At the GGA-PBE level, PbSnSSe in #25 (remark: doubtful) shows a GH of 16.94 GPa, a polycrystalline Young's modulus (Hill) of 44.58 GPa, a Poisson's ratio (Hill) of 0.316, a longitudinal wave speed cL in a polycrystal of 3.131 km/s, a polycrystalline shear wave velocity of 1.624 km/s and a Debye temperature from elastic constants of 177.7 K.

At the PET-OMAD-S (machine-learned potential) level, Mg3ZnO4 (magnesium zinc oxide) in #65 shows a GH of 107.2 GPa, a polycrystalline Young's modulus (Hill) of 266.1 GPa, a structural energy difference relative to the P4/mmm form of 0.50 meV per atom, a Poisson's ratio (Hill) of 0.241, a longitudinal wave speed cL in a polycrystal of 8.415 km/s and a polycrystalline shear wave velocity of 4.916 km/s.